## BaAg2P2 (No. 139)
optB88-vdW results
DOS within ~0.2 eV of E_F: 0.348 states/eV per atom

## In3GaSe2S2 (Cm)
LDA results
bulk modulus: 37 GPa

## tetragonal PdO (P42/mmc)
HSE06 results
calculated band-gap energy: 0.90 eV
experiment: band gap = 1.0 eV

## rutile hafnium oxide, (001) plane strained biaxially by +2%
TM results
strain energy: 10.95 meV/atom
average in-plane stress (σ_xx + σ_yy)/2 (tensile > 0): 7.163 GPa

## YSH (P-6m2), -1.6% biaxial strain in the (11-20) plane
PBEsol results
strain energy: 5.676 meV/atom
average in-plane stress (σ_xx + σ_yy)/2 (tensile > 0): -3.886 GPa

## Sc4Ga3Si5 (No. 8)
PBEsol results
atomic volume: 16.7 Å³ per atom

## LuWF6 (No. 225)
SevenNet-0 (machine-learned potential) results
VRH shear modulus G: 25.38 GPa
Young's modulus E in the Hill approximation: 68.63 GPa
C11: 189.3 GPa
C12: 21.27 GPa
C44: 7.91 GPa
Poisson's ratio ν_H in the Hill approximation: 0.352

## dicalcium silicate (Ca2SiO4) (No. 11)
PBEsol results
VRH shear modulus G: 40.79 GPa
Young's modulus E in the Hill approximation: 108.4 GPa
relative energy vs. the Pnma polymorph: 38.10 meV/atom
Poisson's ratio ν_H in the Hill approximation: 0.329
v_L (polycrystal): 7.127 km s⁻¹
experiment: Ca2SiO4 (phase not stated): Young's modulus = 140 GPa

## BaAlGaO4 (No. 9)
r2SCAN+D4 results
calculated band-gap energy: 4.22 eV

## ZnGe2 (Fm-3m)
PBEsol results
atomic volume: 18.9 Å³ per atom

## TaW2N3 (No. 155)
PBEsol results
resistivity ρ at 300 K: 22.8 μΩ cm

## Cs2SrMnBr6 (No. 164)
HSE06 results
calculated band-gap energy: 4.50 eV